Calculated properties

Compound, Symmetry, Case, Functional, Remark, Result
"clean Si(001)-2x1, one P in the nearest non-bonded like site of the top layer", -, "reaction SiH3CH3(g) → SiH2CH3* + H* (dissociative adsorption) at the two atoms of one dimer (bare Si and bare Si), A = 2.36 nm² per surface cell", transition-state theory on r2SCAN+rVV10, this method missed its lab check on barriers, "log10 of the reaction rate per free site in s⁻¹ from the gas at 1 Torr and 400 °C 3.3; log10 of the reaction rate per free site in s⁻¹ from the gas at 1 Torr and 600 °C 3.0; log10 of the reaction rate per free site in s⁻¹ from the gas at 1 Torr and 800 °C 2.8; log10 of the reaction rate per free site in s⁻¹ from the gas at 1 Torr and 1000 °C 2.8; log10 of the surface reaction rate constant in s⁻¹, starting from the adsorbed state, at 400 °C 9.7; log10 of the surface reaction rate constant in s⁻¹, starting from the adsorbed state, at 600 °C 10.3"
"Pd_3 supported on CH₃-passivated Si(111), every top-layer Si atom capped by a single CH₃", -, "putative global minimum, unreacted with the surface", rev-vdW-DF2, the same calculation in r2SCAN+rVV10 missed its lab check; rests on an intact structure that is metastable against reacting with the surface, "E_f/atom, referenced to the bulk metal 2.32 eV; per-atom atomization energy of the supported cluster, to free atoms and the bare surface 1.70 eV"
H/GaN(0001), -, "reaction GaCH3(g) + H* → GaH(CH3)* (insertion in a surface bond) at a surface Ga atom, 75% H coverage of the top-layer atoms, lateral cell area 1.05 nm²", rev-vdW-DF2//r2SCAN+rVV10, not checked against measurements, precursor-state adsorption energy before reaction (negative = bound) -2.09 eV
the reaction TiBr4(g) + 13/2 [Al(CH3)2Cl]2(g) + 13/2 H2(g) → Al3Ti(s) + 26/3 Al(CH3)3(g) + 4/3 AlBr3(g) + 13 HCl(g), -, -, rev-vdW-DF2, "this method missed its lab check, putting depositions too far uphill", "ΔE_el for the reaction 23.16 eV; ΔG_rxn (200 °C, each gas at 1 bar) 15.55 eV; ΔG_rxn (300 °C, each gas at 1 bar) 14.07 eV; ΔG_rxn (400 °C, each gas at 1 bar) 12.62 eV"
asymmetric 33.6° grain boundary (-2 -13 5)/(-3 -3 2) (Σ33) in bcc Ta, -, -, PBEsol + Landauer transport, the same calculation in r2SCAN missed its lab check; a lower structure may exist; a form of nearly equal energy has another resistance, specific resistance 1.31 fΩ m²; mean electron reflection probability for incidence from the (-2 -13 5) grain 70.2 %; mean electron reflection probability for incidence from the (-3 -3 2) grain 69.8 %; Landauer conductance per unit cross-sectional area 0.5336 ×10¹⁵ S/m²
an isolated pair of neutral K and W atoms, -, "lowest electronic state found, the interaction energy over the bare nuclei's repulsion", scalar-relativistic r2SCAN, "not checked against measurements; lacks spin-orbit coupling, which matters here", Coulomb screening function at an internuclear distance of 2.8 Å -9.38e-05
amorphous HfO2 with 6.7 F per nm², -, "reaction Hf(py)2* + 4 F* → Hf vacancy + HfF4(py)2(g) (py = pyridine) at a top Hf atom (originally bonded to 5 F and 1 O), 1.19 nm² cell", ωB97M-V//r2SCAN+rVV10, "not checked against measurements; a state may be metastable; one patch of a glass that a learned potential made; the surface is metastable, as it has a lower form", desorption energy (E_des) of the etch product 4.69 eV
"SiO₂ (amorphous, surface OH: 4.1 nm⁻²)", -, "band of the O-H stretch of hydrogen-bonded OH bonded to Si (the highest in wavenumber of 3 such; one mode per cell) at the reacting site before the step O-H* + HfCl4 → O-HfCl3* + HCl, in-plane cell area of 1.5 nm²", GGA-PBEsol, "such values missed their lab check in r2SCAN+rVV10; one small patch, and a learned potential made the glass", band position (harmonic approximation) 3467 cm⁻¹
"Ru(0001), with a quarter layer of O in hcp hollows (2×2)", -, "surface Ru atom (bonded to O and 9 Ru, and to 2 C of the adsorbate; 0.9 Å below the adsorbate-free surface's top heavy atom) beside intact adsorbed RuCpEt(CO)2, coverage 0.99 per nm²", r2SCAN ΔSCF on r2SCAN+rVV10 geometries, "its lab check passed, but had no case like this; at best metastable, as a reacted form is lower", "Ru 3d5/2 BE (vs. E_F, one-point calibration to experiment) 280.12 eV; ruthenium 3d5/2 core-electron binding energy shift (ΔCEBE) from the same level in the substrate 0.12 eV; initial-state part of BE(Ru 3d5/2) − BE(substrate Ru 3d5/2) 0.19 eV; Ru 3d5/2 final-state shift vs. the substrate line -0.07 eV"
amorphous InGaZnO4, -, "In atom (neighbours O at 2.08, 2.19, 2.21, 2.22, 2.30 and 2.33 Å; nearest metal Ga at 2.96 Å; 6.39 Å from the defect) at an O vacancy holding one H (charge 0; as H on metal; the missing O was bonded to 1 In and 3 Zn; nearest metals Zn at 1.7 Å, Zn at 1.9 Å, Zn at 2.6 Å, In at 2.7 Å and Ga at 3.2 Å)", HSE06 on r2SCAN geometries, not checked against measurements; a learned potential made the glass; this method's Ga and In couplings were 30 to 70% too small in two measured radicals; the isotropic part lacks core polarization; this form is never the stable one in HSE06, ¹¹⁵In Fermi contact hyperfine coupling 24.3 MHz; principal hyperfine parameter A_ii of ¹¹⁵In (smallest in magnitude) 23.8 MHz; intermediate-magnitude principal value of the ¹¹⁵In hyperfine tensor 23.8 MHz; largest-magnitude eigenvalue of the In-115 hyperfine matrix 25.2 MHz
reaction Rh(EtCp)(CO)2* → Rh(CO)2* + (EtCp)* on Rh(111), -, -, harmonic transition-state theory on r2SCAN+rVV10//rev-vdW-DF2, the same calculation in rev-vdW-DF2 missed its lab check on barriers; it probably has a faster way to split; DFT didn't follow the whole path; the slab's lower magnetic state isn't used, log10 of the forward rate coefficient in s⁻¹ at 200 °C 11.5; log10 of the forward rate coefficient in s⁻¹ at 300 °C 11.7; log10 of the forward rate coefficient in s⁻¹ at 400 °C 11.9; log10 of the reverse reaction rate per site in s⁻¹ at unit coverages and 300 °C 3.5; log10 of the reaction probability per gas-surface collision at 300 °C 0.0
the gas-phase ion-pair formation e⁻ + TiF4(CO) → TiF3(CO)⁺ + F⁻ + e⁻, -, -, r2SCAN-D4//ωB97X-D3(BJ), not checked against measurements, "E_th (thermochemical, 0 K) 10.41 eV"
unsupported (101) slab of rutile GeO₂ (space group P42/mnm) containing 5 cation layers, -, pristine surface, r2SCAN on r2SCAN+rVV10 geometries, not checked against measurements, surface energy γ (mean of both faces) 1.8 J m-2; energy above the bulk P42/mnm rutile phase 519.1 meV per cation; magnitude of the vacuum potential step across the slab 0.00 eV
gas-phase dissociative ionization e⁻ + Si(NMe2)2(OEt) → Si(NMe2)2⁺ + OEt + 2 e⁻, -, -, ωB97M-V//ωB97X-D3(BJ), not checked against measurements; a structure keeps a stray imaginary mode, "E_th (thermochemical, 0 K) 10.28 eV"
aluminium phosphide, F-43m, "S_P at the ISF on the (111) plane, defect charge of +1", r2SCAN (VASP), not checked against measurements; uncertain by about 0.005 eV from the potential step across the fault, "dopant segregation energy at the site closest to the fault plane, taken from the side of the polar fault with the lower dopant energy, negative values meaning segregation is favored 0.043 eV; minimum segregation energy over sites near the planar fault, for the side of the polar fault on which the defect has the lower energy, negative if bound to the fault 0.001 eV"
the gas-phase reaction Ir(hfac)(CO)2 → Ir(CF3)(CO)2 + CF3C(O)CHCO, -, hfac: hexafluoroacetylacetonate, r2SCAN-D4//PBE0-D3(BJ), "the same calculation in ωB97M-V missed its lab check on main-group barriers; the saddle lies below the separated products; a bond opens before this saddle, over an unknown barrier", enthalpy barrier at 298 K for one step 231.8 kJ/mol
reaction Ru(acac)2(CO)2(g) + 1/2 Si2H6(g) → RuSi(s) + 2 CH3CHO(g) + 2 C2H4(g) + 4 CO(g) + 1/2 H2(g), -, acac: acetylacetonate, optB88-vdW//rev-vdW-DF2, "this method missed its lab check, putting depositions too far uphill", "ΔE_el for the reaction 5.14 eV; ΔG_rxn (200 °C, each gas at 1 bar) -0.54 eV; ΔG_rxn (300 °C, each gas at 1 bar) -1.63 eV; ΔG_rxn (400 °C, each gas at 1 bar) -2.70 eV"
"amorphous multicomponent oxide with In, Ga and Zn cations in a mole ratio of 1:1:4", -, "Zn atom (neighbours O at 1.92, 1.96, 1.97 and 2.08 Å; nearest metal In at 2.89 Å; 2.33 Å from the defect) at interstitial H (charge +1; as a hydroxyl; nearest metals Zn at 2.3 Å, Zn at 2.4 Å, Zn at 2.5 Å, Zn at 2.6 Å and In at 2.7 Å)", LAK on r2SCAN geometries, "such values missed their lab check; a learned potential made the glass; the sign means little, as η is near 1", QCC C_Q for Zn-67 -18.3 MHz; asymmetry parameter of the nuclear quadrupole interaction 0.92
gas-phase dissociation dmap⁺ (rearranged) → (CH3)2NCH2C(O)CH3⁺ + H, -, parent molecule: 1-dimethylamino-2-propoxyl radical, ωB97M-V//ωB97X-D3(BJ), not checked against measurements, ΔE of dissociation at 0 K 3.47 eV
aqueous oxidation of the Si-Si bond of Si(OH)3-SiH3 (a cluster model of silicon) by H2O2 with F⁻, -, "microsolvated by 3 additional waters, 1 M etchant with its components preassociated, oxidation via a stepwise route", ωB97M-V/SMD//B3LYP-D4, this method missed its lab check, "Gibbs free energy of association of the separated reactants into the reactant complex at 25 °C 5.5 kJ/mol; ΔG(separated reactants → TS1) for Si-O formation with 2 H transfers at 25 °C 59.8 kJ/mol; G_rel of the intermediate (adduct, 25 °C, separated reactants as reference) 50.7 kJ/mol; second transition-state free energy at 25 °C for silicon–oxygen bond formation with hydrogen transfer and cleavage of the Si–Si and O–O bonds, referenced to infinitely separated reactants 78.2 kJ/mol; ΔG of the product complex vs. separated reactants (25 °C) -545.0 kJ/mol"
polar orthorhombic (Pca21) HfO2 with Ta on 6.25% of the cation sites and N on 3.12% of the anion sites, -, "stress-free, one quasi-random Hf30Ta2O62N2 cell, single domain, axis 1 the long one and 3 along the polarization as counted from fluorite", HSE, not checked against measurements, stiffness coefficient C44 99 GPa; stiffness coefficient C55 91 GPa; stiffness coefficient C66 134 GPa
"amorphous multicomponent oxide with In, Ga and Zn cations in a mole ratio of 4:2:3", -, "In atom (bonded to 5 O at 2.04 to 2.23 Å), sample 5, generated by quenching, no defect introduced", LAK on r2SCAN geometries, "such values missed their lab check, which had only other elements; a learned potential made the glass", ¹¹⁵In quadrupolar coupling constant C_Q 169 MHz
AlH(CH₃)₂* → Al(CH₃)₂* + H* on the Al-terminated Al₃Ta(110) surface, -, -, rev-vdW-DF2, -, "stretched Al-H bond length in the TS geometry (bond breaking) 2.29 Å; rigid-slab imaginary frequency at the first-order saddle point, given as a positive number 127 cm⁻¹; net adsorbate charge at the transition state from Bader analysis -0.69 e; ZPE correction to E_a,fwd -0.09 eV"
anatase TiO2 with 1 La for Ti and 1 Ta for Ti in 8 formula units, -, "lowest arrangement found, stress-free, space group P1, the ideal anatase cell's axes a ≤ b", PBEsol on r2SCAN+rVV10 geometries, this method missed its lab check, a-axis high-frequency permittivity ε_∞ 6.06; clamped-ion permittivity along the b axis 5.97; ε_∞ along c 5.52
bare W(110), -, "Hf atom (in Cl3Hf; bonded to 3 Cl, and to 4 W of the surface) of the adsorbed product of the step HfCl4 → HfCl3* + Cl*, coverage 0.88 per nm²", r2SCAN ΔSCF on r2SCAN+rVV10 geometries, not checked against measurements; the product may have lower forms; less sure for a transition metal in a compound, "shift in Hf 4f7/2 core ionisation energy (binding energy plus adsorbate-free surface work function) relative to hafnium attached to 4 Cl in HfCl₄ gas -3.97 eV; initial-state component of the Hf 4f7/2 XPS chemical shift with respect to Hf coordinated by 4 Cl in gaseous HfCl₄, after addition of the adsorbate-free substrate's work function -0.85 eV; core-hole screening part of ΔE_B(Hf 4f7/2) relative to Hf coordinated by 4 Cl in HfCl₄(g), with the adsorbate-free work function Φ added -3.12 eV"
beta-silicon nitride, P6₃/m, "P_Si–O_N, charge -1, spin 1/2, on the N site with 3 Si at a mean 1.73 Å, about C1 symmetry, nucleus: N with 2 Si at 1.64 to 1.65 Å, 2.45 Å from the atom with the most spin", HSE, this charge is never the stable one, ¹⁴N Fermi contact hyperfine constant 35.4 MHz; b(¹⁴N) in A∥ = a + 2b 4.54 MHz; C_Q(¹⁴N) -1.35 MHz; nuclear quadrupole coupling asymmetry η 0.52; spin density integrated over the atom's Voronoi cell 0.103 electrons; PAW-sphere s spin population of the atom 0.012 electrons
Mo, Im-3m, "free-standing 2.37 nm thick (100) film, 15 atomic layers", RPBE on rescaled r2SCAN geometries, -, N(E_F) 0.673 states/(eV atom)
gaseous MoCl(OEt), -, name: chloro(ethoxo)molybdenum, ωB97X-D3(BJ), -, Hirshfeld charge on Mo 0.49 e; Hirshfeld charge on Cl -0.30 e; Hirshfeld charge on the ethoxy ligand -0.19 e; Hirshfeld ρ_s(Mo) 3.72; Hirshfeld ρ_s(Cl) 0.13; spin population on the ethoxido ligand from Hirshfeld analysis 0.15
reaction HF + GeF₃(OSiH₃) → SiH₃(OH) + GeF₄ in aqueous solution, -, "undissociated solutes at 1 mol L⁻¹ in pure water, no explicit solvent molecules", ωB97M-V/SMD//B3LYP-D4, checked against only a few measurements; the continuum hydrates HF too weakly, reaction free energy at 25 °C -3.0 kJ/mol; ΔE_rxn (electronic) 1.5 kJ/mol
rhodium silicide, P2₁3, Cl_Si center, RPBE, not checked against measurements, "ΔE_f relative to the most stable Cl site (Rh-rich limit set by E_f = 0 for a native defect) 0.00 eV; ΔE_f relative to the most stable Cl site (Si-rich limit set by E_f = 0 for a native defect) 0.83 eV; E_f − E_f,min for Cl sites at mid-range chemical potentials 0.00 eV"
gas-phase ligand-exchange reaction TaI₅ + Si₂H₆ → TaHI₄ + SiH₃SiH₂I, -, -, ωB97M-V//ωB97X-D3(BJ), not checked against measurements, enthalpy of reaction at 298 K 9.0 kJ/mol; Gibbs free energy change for the reaction at 100 °C and 1 bar -2.3 kJ/mol; Gibbs free energy change for the reaction at 200 °C and 1 bar -5.5 kJ/mol; Gibbs free energy change for the reaction at 300 °C and 1 bar -8.7 kJ/mol; Gibbs free energy change for the reaction at 400 °C and 1 bar -11.9 kJ/mol
AlClBr₂⁺ → AlClBr⁺ + Br (gas phase), -, -, ωB97M-V//ωB97X-D3(BJ), not checked against measurements, ΔE of dissociation at 0 K 1.28 eV